First-principles data

According to r2SCAN with HSE06 band edges, the point defect Clᵢ in MgO in Fm-3m (remark: a lower state may be missing; the guest may have taken a host atom's site; a further charge may be stable) has a highest stable charge q of 1 e.
At the PBE0-D3(BJ)//ωB97X-D3(BJ) level, the gas-phase dissociative ionization e⁻ + ZrCp(OH) → ZrCp + OH⁺ + 2 e⁻ (remark: not checked against measurements; a ground state's spin is unsure) shows a thermochemical threshold at 0 K of 18.40 eV.
According to HSE06 (partly with r2SCAN force constants) + T-matrix and Boltzmann transport, the point defect O_P in cubic GaP (charge +1, no free-carrier scattering, 1e20 defects/cm³) (remark: the same calculation in r2SCAN missed its lab check on dopants that give free carriers; the defect's scattering is probably a little low) has a lattice thermal conductivity at 300 K with defect scattering from force-constant changes only of 36.2 W m-1 K-1.
According to harmonic transition-state theory on RPBE//rev-vdW-DF2, the surface reaction BN_ads → B_ads + N_ads on the Si termination of PtSi(011) (cell parameters b < a < c) (remark: the surface itself rearranges; the barrier may be far too high, as the path may not begin at the reactant's lowest pose) has a log10 k_fwd (s⁻¹) at 200 °C of -15.8, a log10 k_fwd (s⁻¹) at 300 °C of -10.8 and a log10 k_fwd (s⁻¹) at 400 °C of -7.3.
According to a collision-limit estimate on PBE0-D3(BJ), the gas-phase reaction Al(SMe)3 → Al(SMe)2 + SMe (remark: not checked against measurements) has a log10 of the upper-bound first-order rate constant (s⁻¹) in the high-pressure limit at 200 °C of -19.6, a log10 of the upper-bound first-order rate constant (s⁻¹) in the high-pressure limit at 300 °C of -12.7 and a log10 of the upper-bound first-order rate constant (s⁻¹) in the high-pressure limit at 400 °C of -7.9.
At the r2SCAN ΔSCF on r2SCAN+rVV10 geometries level, a Cl atom (in a molecule with no bond to the surface; bonded to Si; accepting an H bond from O; one of 3 alike) of intact adsorbed Si(nPr)Cl3 on a-SiO₂ functionalized with OH at 4.1 groups/nm² (coverage 0.69 per nm²) (remark: its lab check passed, but had no case like this; one small patch, and a learned potential made the glass; the surface is metastable, as it has a lower form) shows a Cl 2p3/2 BE (vs. E_vac of the adsorbate-free surface, one-point calibration to experiment) of 205.91 eV.
According to DFT (r2SCAN), O_i in a-In-Ga-Zn-O (In:Ga:Zn = 3:2:1) (mean over sites) (remark: a learned potential made the glass; not checked against measurements, and a related check on crystals missed; the RPA puts such levels lower in energy) has a (0/2-) defect level below the bottom of the conduction band of 0.65 eV.
According to r2SCAN with spin–orbit coupling, ZrNi4P2 in P42/mnm (r2SCAN structure) has a product of bulk resistivity and electron mean free path for current along a, with constant mean free path of 13.4 ×10⁻¹⁶ Ω m², a product of bulk resistivity and electron mean free path for current along c, with constant mean free path of 10.6 ×10⁻¹⁶ Ω m² and a ρλ (constant λ, from direction-averaged σ) of 12.3 ×10⁻¹⁶ Ω m².
At the RPBE on rescaled PBEsol geometries level, a substrate-free layer, 1.2 nm thick, parallel to the (110) plane of AlCo in Pm-3m (6 atomic layers, with 8.9 H atoms/nm² adsorbed in an ordered layer on the top face, 300 K, current along [1-10]) (remark: not checked against measurements) shows a conductance per unit width in the ballistic limit (Fermi energy shifted by -0.2 eV) of 7.17 G₀/nm, a conductance per unit width in the ballistic limit (Fermi energy shifted by -0.1 eV) of 7.14 G₀/nm, a conductance per unit width in the ballistic limit (Fermi energy shifted by +0.1 eV) of 5.99 G₀/nm and a conductance per unit width in the ballistic limit (Fermi energy shifted by +0.2 eV) of 6.17 G₀/nm.
At the B2GP-PLYP-D3(BJ)//ωB97X-D3(BJ) level, the gas-phase ion-pair formation e⁻ + InHEt2 → InEt2⁺ + H⁻ + e⁻ (remark: not checked against measurements) shows a thermochemical threshold at 0 K of 7.99 eV.
At the ωB97X-D3(BJ) level, the vapor-phase ligand redistribution TiI₄ + Al(N(CH₃)₂)3 → Ti(N(CH₃)₂)I3 + Al(N(CH₃)₂)2I shows a length of the reacting Ti–I bond in the first reactant of 2.49 Å, a Mayer bond order of the reacting Ti-I bond in the first reactant of 1.33, a Hirshfeld partial charge on the Ti atom of the first reactant of 0.17 e, a separation between the Al and N atoms of the second reactant's reacting bond of 1.78 Å, a BO_Mayer(Al–N) of the reacting bond in reactant 2 of 1.11 and a q(Al) (Hirshfeld, second reactant) of 0.58 e.
At the DFT (r2SCAN) level, interstitial Mo in H-free amorphous SiOC at 9% C (Fermi level at mid-gap) (remark: not checked against measurements; the glass is a bond-switching model; no lower charge was tried) shows an energetically favored charge state of 0.00 e.
At the r2SCAN+rVV10 on rescaled rev-vdW-DF2 geometries level, N in place of one Al atom in the top plane of the Al-terminated Al3Ti(110) surface (N relaxes off the site) (remark: the same calculation in rev-vdW-DF2 missed its lab check on pure metals) shows a substitution energy of N for Al (N referenced to gas-phase NH₃ minus 3/2 H₂, Al to solid Al) of 1.36 eV and an energy of segregation from the corresponding site 5.4 Å deep to this site (negative if favorable) of -0.23 eV.
At the r2SCAN+rVV10 level, isolated Ir atom on defective free-standing ML 1T-TiS₂ (one V_S, upper S sublayer) (where it lands from below) (remark: the spin state depends on the k-mesh) shows an Ir magnetic moment (Hirshfeld) of 0.00 μ_B and a total spin magnetic moment of 0 μ_B.
According to r2SCAN-D4/SMD//B3LYP-D4, the aqueous oxidation of the Ge-H bond of GeH3-H by H2O2 (3 further explicit waters, etchant at 1 mol/L, one-step oxidation) (remark: this method missed its lab check; the change with temperature is unreliable; B3LYP-D4 and ωB97M-V disagree, so the saddle may be misplaced; ωB97M-V's barriers for Ge and SiGe are far above those from measured etch rates) has a log₁₀(k_TST/s⁻¹) per bond (80 °C, [etchant] = 1 M) of -1.8.
According to r2SCAN on HSE06 geometries, N on O's site next to a vacancy of O in monoclinic ZrO2 in P21/c (charge 0, spin 1/2, on the O site with 4 Zr at a mean 2.21 Å and the O site with 3 Zr at a mean 2.09 Å, about C1 symmetry, nucleus: Zr with 6 O at 2.04 to 2.27 Å, with the most spin) (remark: hardly checked against measurements for such a metal; much of the isotropic part may be the PAW potential's error; the isotropic part is numerically unsure by about 3 MHz; the orbital term is left out, and may be large; the isotropic part lacks core polarization; in a test radical the isotropic part was over 25% off the all-electron value) has a ⁹¹Zr Fermi contact term A_iso of -82.1 MHz.
According to HSE06 on r2SCAN geometries, a Ga atom (bonded to 4 O; 3.19 Å from the defect) at interstitial H (charge +1; as a hydroxyl; nearest metals Ga at 2.4 Å, Ga at 2.4 Å, Ga at 2.7 Å, Ga at 2.8 Å and Ga at 3.2 Å) in a-In–Ga–Zn–O with cation ratio In:Ga:Zn = 1:2:1 (remark: such values missed their lab check; a learned potential made the glass; includes a lasting rearrangement of the glass) has a C_Q (e²qQ/h) of ⁷¹Ga of 13.4 MHz.
According to HSE06 on r2SCAN geometries, the I2 stacking fault on (0001) in BeO in P63mc (under 3% compressive strain along the plane's normal, counting the work against that constant stress) has a −eΔφ across the fault, going toward the cation face (φ = electrostatic potential) of -0.367 eV.
According to r2SCAN-D4//ωB97X-D3(BJ), gaseous Hf(MeCp)2(OMe) (name: methoxobis(methylcyclopentadienyl)hafnium) (remark: not checked against measurements) has an IE_v of 5.44 eV and an adiabatic ionisation potential (AIP) of 5.37 eV.
At the hybrid DFT (HSE06) level, the Hᵢ–V_Sr complex in antiferrodistortive O₃SrTi (charge 0, spin 1/2, about C1 symmetry, nucleus: Ti with 6 O at 1.84 to 2.10 Å, 2.06 Å from the atom with the most spin) (remark: this charge is never the stable one; some of the distortion may be the host's own) shows a principal value of A(⁴⁷Ti) with the smallest magnitude of 3.09 MHz, an intermediate-magnitude principal value of the ⁴⁷Ti hyperfine tensor of 3.64 MHz, a principal titanium-47 hyperfine parameter of greatest magnitude of 3.79 MHz and a core spin-polarisation contribution to the ⁴⁷Ti Fermi contact term of -1.39 MHz.
At the one-shot HSE06 on r2SCAN+rVV10 orbitals and geometries level, a substrate-free HfO₂ film 6 cation layers thick, cut parallel to the (001) plane of the tetragonal P42/nmc crystal (indexed on a 3.6 × 3.6 × 5.2 Å cell, with 2 × (O replaced by NH) on each face per 25 Å² cell) (remark: this method missed its lab check; it may have no barrier to the lower form; sensitive to the arrangement of H; only metastable; the k-mesh can miss a band edge) shows a bulk-referenced ionization potential (average of the two surfaces) of 7.16 eV.
At the hybrid DFT (HSE06) level, chlorine interstitial defect in a-In-Ga-O, In/Ga = 1/5 (at a site where it rests at charge -1 as a chloride ion, with Cl bonded to Ga at 2.43 Å, Fermi level at the conduction band minimum, against ½Cl2) (remark: a learned potential made the glass; not checked against measurements; one site in one model) shows a formation energy at charge -1 of -1.44 eV.
At the non-spin-polarized r2SCAN+rVV10//rev-vdW-DF2 level, CH₂CHCH* → CHCHCH* + H* on the (100) surface of TiN (remark: the same calculation in rev-vdW-DF2 missed its lab check; these minima needn't be the lowest) shows an intrinsic forward barrier from the minimum immediately before the transition state of 0.934 eV and a reverse barrier from the local minimum just after the transition state of 0.172 eV.
At the r2SCAN+rVV10 level, hexafluoroacetylacetone (enol) adsorbed on Si0.5Ge0.5(100), with OH on each dimer's Si and H on its Ge, on alternate sides of the row (coverage 0.82 per nm², reacted: 1 of its O on 1 Si, 1 of its C on 1 Ge, inserted into a surface bond, and in the surface 1 Ge-Si bond opened) (remark: not checked against measurements; one random arrangement of the alloy; other products may be lower) shows an adsorption energy with surface reaction, referenced to the gas-phase molecule (exothermic negative) of -1.45 eV.